Crystal	Symmetry	System	Theory	Remark	Result
B1 Mg1	R-3m, no. 166	(11-20) surface plane, 6.2 Å film	r²SCAN	-	surface energy per unit area 1.7 J/m2
ordered Na0.5Li0.5BeAs	P-3m1, no. 164	-	sX-LDA	-	CBM effective mass 0.37 m₀
In3 Pt2	P-3m1, no. 164	iron-for-indium substitution (6-fold site), 11.1% Fe	PBEsol	-	average DOS within approximately ±0.4 eV of the Fermi level 0.418 states/eV per atom; spin polarization near the Fermi level -38.29 %; total spin moment per cell 3.516 μ_B; max. atomic spin moment ms 3.194 μ_B
γ-nickel orthosilicate	-	tin-for-nickel substitution, 1 in 8	r²SCAN	-	lattice parameter a 8.196 angstrom; average of the 6 shortest interatomic distances from the doping site 2.301 angstrom; change in cell volume per atom 5.815 %
Bi1 H1 Sr1 Zn1	P3m1, no. 156	-	r²SCAN	-	computed maximum gap around the Fermi energy 0.821 eV; computed occupied-unoccupied gap 0.821 eV
Fe2 Mn1 Ni9	Cmmm, no. 65	silver-for-nickel substitution (site 4 of 4), 11.1% Ag	LDA	-	average DOS within approximately ±0.4 eV of the Fermi level 0.860 states/eV per atom; spin polarization near the Fermi level -41.38 %; total spin moment per cell 13.92 μ_B; max. atomic spin moment ms 3.474 μ_B
SrPtCuAl5	Imm2	neutral Al-on-Pt antisite, 32-atom cell, from the pure elements	r2SCAN+SOC	doubtful: it includes the strain energy of another functional's geometry	defect formation energy 3.1 eV
Mo1 Nb3 Ta1	P-1, no. 2	(010) surface plane, 10.3 Å film	r2SCAN+SOC	-	computed bandgap energy 0.0 eV